First-principles data

According to PBEsol, a neutral Te-on-In antisite in AgInTe2 [R-3m] (28-atom cell) has a density of states within about 0.4 eV of the Fermi level of 0.440 states/eV per atom.